{"compound": "PbCa2Br6", "system": "neutral Pb-on-Ca antisite (Pb_Ca) in a sheet, 27-atom supercell", "method": "HSE06", "geometric thickness (center to center of the outermost atoms) [Å]": 3.323, "mean outward displacement of first-shell atoms from the defect site [Å]": 0.120, "largest displacement magnitude among host-lattice atoms [Å]": 0.166}
{"compound": "PbF3", "system": "film, in (001) orientation,, approximately 9 Å thick, with Br on the outermost F sites", "method": "PBEsol", "remark": "doubtful", "geometric thickness (center to center of the outermost atoms) [Å]": 9.859}
{"compound": "PdSeICl", "space_group": "P-1", "system": "freestanding sheet, 2-layer slab", "method": "r2SCAN+rVV10", "remark": "doubtful: the cells may differ in a second way, such as a distortion that only some of them made, so their differences needn't come from the stated change", "geometric thickness (center to center of the outermost atoms) [Å]": 15.78, "average interlayer distance d [Å]": 8.824}
{"compound": "SnHfS4", "system": "P-on-S substitution (P_S) (next to 1 Hf and 2 Sn) in a sheet, P doping level: 6.25%", "method": "HSE06", "geometric thickness (center to center of the outermost atoms) [Å]": 3.068, "mean dopant-site bond length (CN = 3) [Å]": 2.613, "relative change in area per atom [%]": 1.632}
{"compound": "AlSrSiH", "system": "film, in (11-20) orientation,, approximately 8 Å thick, with F on the outermost H sites", "method": "PBEsol", "geometric thickness (center to center of the outermost atoms) [Å]": 8.583, "minimum distance d_min from a substitution site to any atom in the rest of the slab [Å]": 1.754}
{"compound": "HPbOI", "space_group": "C2/m", "system": "freestanding sheet, 1-layer-thick film", "method": "r2SCAN+rVV10", "geometric thickness (center to center of the outermost atoms) [Å]": 4.313, "lattice constant a [Å]": 4.247, "lattice constant b [Å]": 11.74}
{"compound": "Y2GeCl2", "system": "neutral Cl-on-Ge antisite (Cl_Ge) in a sheet, 45-atom supercell", "method": "r2SCAN", "geometric thickness (center to center of the outermost atoms) [Å]": 6.434, "mean outward displacement of first-shell atoms from the defect site [Å]": 0.146, "largest displacement magnitude among host-lattice atoms [Å]": 0.166}
{"compound": "Pt3SnS2Se6", "system": "neutral Se vacancy defect (v_Se) (site 6 of 6) in a sheet, 36-atom supercell", "method": "HSE06", "geometric thickness (center to center of the outermost atoms) [Å]": 3.109, "mean outward displacement of first-shell atoms from the defect site [Å]": -0.003, "largest displacement magnitude among host-lattice atoms [Å]": 0.087}
{"compound": "BiScTe3", "system": "neutral Sc vacancy defect (v_Sc) in a sheet, 35-atom supercell", "method": "HSE06", "geometric thickness (center to center of the outermost atoms) [Å]": 7.205, "mean outward displacement of first-shell atoms from the defect site [Å]": -0.017, "largest displacement magnitude among host-lattice atoms [Å]": 0.128}
{"compound": "H3OBr", "system": "neutral O vacancy in a sheet, 35-atom cell", "method": "HSE06", "geometric thickness (center to center of the outermost atoms) [Å]": 1.033, "mean outward displacement of first-shell atoms from the defect site [Å]": -0.236, "largest displacement magnitude among host-lattice atoms [Å]": 0.574}
{"compound": "HgPH3", "space_group": "P2_1/m", "system": "freestanding sheet, 1-layer-thick film", "method": "r2SCAN+rVV10", "geometric thickness (center to center of the outermost atoms) [Å]": 4.484, "lattice constant a [Å]": 4.164, "lattice constant b [Å]": 7.296}
{"compound": "TiHf2Se4Te2", "system": "neutral Hf vacancy defect (v_Hf) (next to 3 Se and 3 Te) in a sheet, 27-atom supercell", "method": "r2SCAN", "geometric thickness (center to center of the outermost atoms) [Å]": 3.643, "mean outward displacement of first-shell atoms from the defect site [Å]": 0.172, "largest displacement magnitude among host-lattice atoms [Å]": 0.695}